Calculated properties

Within r²SCAN, S occupying Si sites at the (101) twin plane in C54 TiSi2 (areal solute density 2.49 atoms/nm², lattice parameters ordered a < b < c) (remark: the solute's site lies off the boundary plane) is found to have a shortest S-Ti distance of 2.50 Å, a shortest S-Si distance of 2.71 Å, a Bader charge of the S solute of -1.16 e and an expansion normal to the boundary, relative to the clean one of 0.09 Å.